formula; symmetry; case; theory; remark; result
vacancy-compensated N-doped HfO2 (monoclinic, P21/c) with 6.25% N on anion sites and 3.12% vacancies on O sites; -; Hf32O58N4 supercell, zero stress; HSE06 on r2SCAN+rVV10 geometries; not checked against measurements; "highest occupied state relative to that of the ferroelectric Pca2_1 phase (anion alignment) 0.17 eV; ΔE_C relative to the polar Pca21 phase (aligned at the anions) -0.05 eV"
4H-silicon carbide; P63mc, No. 186; carbon divacancy (V_{C}–V_{C}), 4H polytype, charge -1, spin 1/2, on the quasi-cubic site of C and the quasi-cubic site of C, about C1 symmetry, nucleus: C with 4 Si at 1.86 to 1.89 Å, 4.79 Å from the atom with the most spin; r2SCAN on HSE06 geometries; -; Voronoi spin population of the atom 0.030 electrons
gaseous HfBr4; -; name: hafnium tetrabromide; ωB97X-D3(BJ); -; "ZPVE 0.090 eV; minimum harmonic frequency ω_min 62 cm^-1; largest harmonic wavenumber 289 cm^-1"
zinc-blende gallium(III) phosphide; F-43m, No. 216; phosphorus–gallium divacancy (V_{P}–V_{Ga}), charge -3, spin 1/2, about Cs symmetry, nucleus: P with 4 Ga at 2.34 to 2.42 Å, 5.77 Å from the atom with the most spin, mean of 2 alike; r2SCAN on HSE06 geometries; -; Voronoi spin population of the atom 0.037 electrons
amorphous In-Ga-Zn oxide (In:Ga:Zn = 5:1:6); -; "O atom (neighbours Zn at 1.97 Å (which has 3 O), In at 2.12 Å (5 O), Zn at 2.14 Å (5 O), Zn at 2.14 Å (4 O); 2.59 Å from the defect) at interstitial H (charge 0; as H on metal; nearest metals Zn at 1.7 Å, Zn at 1.7 Å, In at 3.0 Å, Ga at 3.3 Å and Zn at 3.7 Å)"; r²SCAN; "a learned potential made the glass; the structure isn't a minimum in HSE06; this form is never the stable one in HSE06"; "s-projected atomic spin population (PAW sphere) 0.004 electrons; α minus β p-electron population in the atom's PAW sphere 0.128 electrons"
gaseous TiH2F; -; name: fluorodihydridotitanium; binary-encounter-Bethe (BEB) theory on Hartree-Fock orbitals with an ωB97M-V threshold; "not checked against measurements; Hartree-Fock's electronic state may differ from DFT's; an electronic state is unsure"; "Maxwellian electron-impact ionization rate coefficient at T_e = 2 eV 1.7e-16 m³/s; Maxwellian electron-impact ionization rate coefficient at T_e = 3 eV 1.3e-15 m³/s; Maxwellian electron-impact ionization rate coefficient at T_e = 5 eV 7.7e-15 m³/s; Maxwellian electron-impact ionization rate coefficient at T_e = 10 eV 3.8e-14 m³/s"
rutile TiO2; P42/mnm; interstitial H next to interstitial H, charge 0, spin 1, about C1 symmetry, nucleus: O with 3 Ti at 1.87 to 2.02 Å, 2.02 Å from the atom with the most spin, mean of 2 alike; DD-PBE0 on HSE06 geometries; the sign means little, as η is near 1; ¹⁷O nuclear quadrupole coupling e²Qq/h 1.17 MHz
polar orthorhombic (Pca21) Hf0.5Zr0.5O2 with Ba on 6.25% of the cation sites and compensating vacancies on 3.12% of the O sites; -; biaxially strained (+2%) (001) film, one Hf15Zr15Ba2O62 special quasi-random supercell, monodomain state, direction 1 the long axis and direction 3 the polar axis, with P measured from fluorite; PBEsol; not checked against measurements; effective thin-film piezoelectric coefficient d33,f (substrate-clamped, along the surface normal) -7.97 pm/V
germanium-I; -; Na at an interstitial site (Na_{i}), +1 charge state, 1 × 10²⁰ defects per cm³, excluding phonon scattering by free carriers; HSE06 (partly with r2SCAN force constants) + T-matrix and Boltzmann transport; the same calculation in r2SCAN missed its lab check on dopants that give free carriers; "⟨τ_ph-def⁻¹⟩ at 0.5 THz (IFC perturbation only) 0.0051 ns⁻¹; ⟨τ_ph-def⁻¹⟩ at 1 THz (IFC perturbation only) 0.099 ns⁻¹; ⟨τ_ph-def⁻¹⟩ at 1.5 THz (IFC perturbation only) 0.72 ns⁻¹; ⟨τ_ph-def⁻¹⟩ at 2 THz (IFC perturbation only) 13 ns⁻¹; ⟨τ_ph-def⁻¹⟩ at 3 THz (IFC perturbation only) 67 ns⁻¹; ⟨τ_ph-def⁻¹⟩ at 4 THz (IFC perturbation only) 50 ns⁻¹"
gas-phase dissociative electron attachment e⁻ + IrCp(CO)(OH2) → Ir(CO)(OH2)⁻ + Cp; -; -; B2GP-PLYP-D3(BJ)//ωB97X-D3(BJ); not checked against measurements; minimum energy thermochemically required for the reaction at 0 K 1.87 eV
Ru(0001)-(2×2) with 0.25 ML of O in hcp sites; -; C atom (bonded to H, O and C) of intact adsorbed MeCHO, coverage 0.99 × 10¹⁴ cm⁻²; PBEsol ΔSCF on r2SCAN+rVV10 geometries; -; Fermi-referenced C 1s XPS binding energy calibrated to a single measured peak 285.53 eV
gaseous GaCl3(C2H4); -; name: trichloro(ethylene)gallium; ωB97M-V//ωB97X-D3(BJ); "not checked against measurements; DFT may falsely share the charge between the ion's pieces"; adiabatic ionization energy (cation is a weakly bound complex of fragments) 9.93 eV